HSE06 ΔSCF on r2SCAN+rVV10 geometries predicts that a surface Mg atom (bonded to 5 O; 2.2 Å below the adsorbate-free surface's top heavy atom) beside the adsorbed product of the step SiMe3(NMe2) → SiMe3* + NMe2* on clean (100)-oriented MgO surface (at a coverage of 0.71/nm²) (remark: its lab check passed, but had no case like this; its calibration, in a metal, may not carry over; the product may have lower forms) has a BE(Mg 2p3/2) relative to E_vac of the surface prior to adsorption (single-line experimental calibration) of 53.60 eV.